We ran r²SCAN on HSE06 geometries on Mo on Ge's site in diamond-cubic Ge (Fd-3m) (at the measured lattice, charge 0, spin 1, about Td symmetry, nucleus: Ge with 4 Ge at 2.45 Å, 4.03 Å from the atom with the most spin, mean of 12 alike) (remark: the isotropic part lacks core polarization) and found that its isotropic ⁷³Ge hyperfine coupling a is -6.31 MHz and its axial ⁷³Ge hyperfine coupling b (A∥ = a + 2b) is -0.39 MHz.